Calculated properties

Calculations on the (110) face of AlCuRhSc in No. 216 (6.5 Å slab) with HISS yield a D(E) averaged from about 0.2 eV below to about 0.2 eV above E$_{F}$ of 0.460 states/eV per atom.